DFT results

With r2SCAN+rVV10, we obtain for HfFePd6 [P6_3/mmc] a density of states within about 0.4 eV of the Fermi energy of 0.447 states/eV per atom, a spin polarisation near the Fermi level of -22.59 % and a highest spin magnetic moment among all atomic sites of 3.668 μ_B.
Calculations on a neutral Ag self-interstitial in Au9AgIn2 [P4/mmm] (24 atoms per supercell) with SG4 (remark: doubtful) yield a density of states within about 0.4 eV of the Fermi energy of 0.305 states/eV per atom.
Calculations on Zr2MnIr2CuAl2 [P-4m2] with r2SCAN+rVV10 yield a density of states within about 0.4 eV of the Fermi energy of 0.444 states/eV per atom.
With HSE06, we obtain for Mn substituting for Sn (next to 3 Ge and 1 Sn) in ordered Sn0.4Ge0.6 [Cm] (on 1 of 12 sublattice sites) a density of states within about 0.4 eV of the Fermi energy of 0.162 states/eV per atom, a spin polarisation near the Fermi level of 26.48 %, a net μ_spin per cell of 3.989 μ_B and a highest spin magnetic moment among all atomic sites of 4.315 μ_B.
With GGA-PBEsol, we obtain for Ta5TiC5Si [Cm] a density of states within about 0.4 eV of the Fermi energy of 0.329 states/eV per atom, a GH of 111.9 GPa, a Young's modulus E in the Hill approximation of 279.0 GPa and a VRH Poisson's ratio of 0.246.
Calculations on As substituting for P in Sr3MgP [Pm-3m] (on 1 of 8 sublattice sites) with PET-OMat-S (machine-learned potential) yield an energy of substitution of 0.12 eV.
Calculations on a neutral Sn self-interstitial in Pb4SnSe4Te [Cm] (30-atom cell, μi = μi(pure element)) with GGA-PBEsol yield an E_f of 2.45 eV.
Calculations on the (010) surface of LaScC [Pmmn] (18.3 Å film) with r²SCAN yield a surface energy per unit area of 0.91 J/m^2.
Calculations on Cd substituting for Ga in VFe6Ga [P4/mmm] (on 1 of 4 sublattice sites) with r2SCAN+rVV10 (remark: doubtful) yield an energy of substitution of 1.69 eV.
With HSE06, we obtain for the (110) surface of MgSc3Ni2 [P4/mmm] (8.9 Å film) a calculated bandgap of 0.00 eV.
Calculations on a neutral Ga-on-Pd antisite in CaRuPd2Ga4 [R-3m] (32-atom cell) with rev-vdW-DF2 yield a density of states within about 0.4 eV of the Fermi energy of 0.371 states/eV per atom.
With r2SCAN+SOC, we obtain for the (010) facet of tantalum diarsenide [C2/m] (10.1 Å thin film) a work function φ of 4.65 eV.
With DD-RSH-CAM, we obtain for Cu substituting for Al (site 2 of 2) in strontium dialuminate [C2/c] (on 1 of 16 sublattice sites) a calculated electronic gap between occupied and empty levels of 5.652 eV, a net μ_spin per cell of 2 μ_B and a highest spin magnetic moment among all atomic sites of 1.434 μ_B.
With r²SCAN, we obtain for the (100) facet of Tl2TiO3 [Pnma] (18.9 Å thin film) a surface energy per unit area of 0.29 J/m^2.
With HSE03, we obtain for Y6GaAs2Se3 [C2/m] a density of states within about 0.4 eV of the Fermi energy of 0.256 states/eV per atom.
With GGA-PBEsol, we obtain for a film, in (001) orientation, of Y5GeTe4 (approximately 9 Å thick, with Sc on the outermost Y sites) a mean nearest-neighbor separation of 2.800 Å, a thickness t measured between outermost atomic centres of 6.218 Å and a nearest-neighbor distance between a substituted site and the rest of the film of 2.597 Å.